First-principles data

oxidative attack of aqueous HO2⁻ on the Ge–Si bond of the GeH(GeH3)(SiH3)–SiH3 cluster model of SiGe, 3 further explicit waters, etchant at 1 mol/L, multistep oxidation / ωB97M-V/SMD//B3LYP-D4 (remark: this method missed its lab check) / ΔG of the reactant complex vs. separated reactants (25 °C): 18.7 kJ mol⁻¹ / Gibbs free energy of the first transition state (Si-O bond formation) relative to the separated reactants at 25 °C: 33.2 kJ mol⁻¹ / Gibbs free energy change from the isolated reactants to the first intermediate, in which the bond remains intact, at 25 °C: 10.1 kJ mol⁻¹ / ΔG of IM2 relative to isolated reactants at 25 °C (bond broken, vacated site empty): 4.5 kJ mol⁻¹ / Gibbs energy of the third transition state relative to the separated reactants (Ge-O forms and O-O breaks, 25 °C): 42.6 kJ/mol / G_rel of the product complex (25 °C, reference: infinitely separated reactants): -407.5 kJ mol⁻¹
Si-O cleavage by aqueous HO2⁻ (O-O bond preserved) in a Si(OSiH3)3-OH cluster representing SiO2, 3 further explicit waters, etchant at 1 mol/L, associative path / ωB97M-V/SMD//B3LYP-D4 (remark: this method missed its lab check) / ΔG of the reactant complex vs. separated reactants (25 °C): -17.5 kJ mol⁻¹ / Gibbs free energy of the first transition state (Si-O bond formation) relative to the separated reactants at 25 °C: 20.4 kJ mol⁻¹ / ΔG(separated reactants → intermediate adduct) at 25 °C: 1.4 kJ mol⁻¹ / Gibbs energy of the Si–O cleavage/H-transfer transition state TS2 at 25 °C relative to the reactants at infinite separation: 57.1 kJ mol⁻¹ / G_rel of the product complex (25 °C, reference: infinitely separated reactants): 0.7 kJ mol⁻¹